gaseous Y(OH)(OiPr)2⁺, doublet, cation of: hydroxodiisopropoxoyttrium | ωB97X-D3(BJ) | smallest yttrium–oxygen internuclear separation (central atom to ligand): 1.964 Å | longest Y–O distance from the central atom to a ligand: 2.320 Å | minimum bond angle θ(O–Y–O): 103 deg | max. bond angle O-Y-O: 119 deg